Simulation summary

SnGeSiC7 [Cm] / GGA-PBEsol / mixing energy relative to SnGeSi8 and SnGeC8 in the Cm structure -100.7 meV per atom